Simulation summary

Calculations on Cd3HgSe3Te [Cm] with HSE03 yield a cell volume per atom of 30.7 A^3/atom.